Computed values

ScMnPb (P63/mmc, No. 194) | DFT-PBEsol | density of states within about 0.2 eV of the Fermi level 0.834 states/eV per atom | spin polarisation near the Fermi level -53.88 % | largest spin moment on one atom 3.159 μB
Hf2TaAl (P4/mmm, No. 123) | HISS | density of states within about 0.2 eV of the Fermi level 0.608 states/eV per atom | mean Fermi velocity 3.320 10⁵ m/s
CaAu2Al (P63/mmc, No. 194) | DFT (LDA) | density of states within about 0.2 eV of the Fermi level 0.382 states/eV per atom
Mg3Cu2In (P4/mmm), +1.5% biaxial strain in the (001) plane | PBEsol+SOC | density of states within about 0.2 eV of the Fermi level 0.301 states/eV per atom
Ba2Au2Sn (Immm, No. 71), +1.5% biaxial strain in the (100) plane | LDA (VWN) | density of states within about 0.2 eV of the Fermi level 0.379 states/eV per atom
HfNi6Al (P4/mmm, No. 123) | DFT (LDA) | density of states within about 0.2 eV of the Fermi level 0.697 states/eV per atom
TiVZn4 (P4/mmm, No. 123) | HSEsol+SOC | density of states within about 0.2 eV of the Fermi level 0.393 states/eV per atom
MoPt2-type CrNi2 | LAK | density of states within about 0.2 eV of the Fermi level 0.878 states/eV per atom | mean Fermi velocity 3.016 10⁵ m/s
HfNb5Pd2 (Immm, No. 71), +1% biaxial strain in the (100) plane | DFT-HSE06 | density of states within about 0.2 eV of the Fermi level 0.832 states/eV per atom | energy relative to the unstrained cell 1.486 meV/atom | mean in-plane stress, positive in tension 1.287 GPa
δ-Pd2Al3, at 3 GPa | DFT-PBEsol | density of states within about 0.2 eV of the Fermi level 0.230 states/eV per atom
NbMo2Cu (Ama2, No. 40) | vdW-DF-cx | density of states within about 0.2 eV of the Fermi level 1.028 states/eV per atom
Sc4Zr2Al2ON (I4/mmm, No. 139) | PBEsol+SOC | density of states within about 0.2 eV of the Fermi level 0.650 states/eV per atom
Ga3PSb2 (P3m1, No. 156), +1.5% shear strain between [0001] and [11-20] | LAK | density of states within about 0.2 eV of the Fermi level 0.020 states/eV per atom
Fe5Ga (Cmmm, No. 65), -1.6% biaxial strain in the (001) plane | PBEsol+SOC | density of states within about 0.2 eV of the Fermi level 0.799 states/eV per atom | largest spin moment on one atom 2.404 μB | largest orbital moment on one atom, in size 0.063 μB
Au6LiAg (Cmmm), -0.75% uniaxial strain along [010] | DFT-r2SCAN | density of states within about 0.2 eV of the Fermi level 0.278 states/eV per atom | energy relative to the unstrained cell 0.130 meV/atom | uniaxial stress, positive in tension -0.380 GPa
HfNb5 (C2/m, No. 12), on the lattice of TiNb5 | DFT-r2SCAN | density of states within about 0.2 eV of the Fermi level 1.349 states/eV per atom
La3CoAl3Si2 (P-62m, No. 189) | DFT-r2SCAN | density of states within about 0.2 eV of the Fermi level 0.371 states/eV per atom
SrCu2 (Fd-3m, No. 227) | DFT-PBEsol | density of states within about 0.2 eV of the Fermi level 0.674 states/eV per atom | resistivity times mean free path, ρλ (mean over directions) 30.18 10⁻¹⁶ Ω m²
Mg2Y3Lu (P4/mmm, No. 123) | DFT-r2SCAN | density of states within about 0.2 eV of the Fermi level 1.249 states/eV per atom
NbZrCGe (P-6m2) | TM | density of states within about 0.2 eV of the Fermi level 0.569 states/eV per atom
Ca3Cd2Sb4 (C2/m, No. 12) | DFT (LDA) | density of states within about 0.2 eV of the Fermi level 0.196 states/eV per atom
InBiOTe (Cmme, No. 67), at 1.5 GPa | r2SCAN+D4 | density of states within about 0.2 eV of the Fermi level 0.408 states/eV per atom
ZrCuAg (I4mm, No. 107) | mBEEF | density of states within about 0.2 eV of the Fermi level 0.496 states/eV per atom | mean Fermi velocity 2.666 10⁵ m/s
SnGe5 (P3m1), at 1.5 GPa | DFT-r2SCAN | density of states within about 0.2 eV of the Fermi level 0.028 states/eV per atom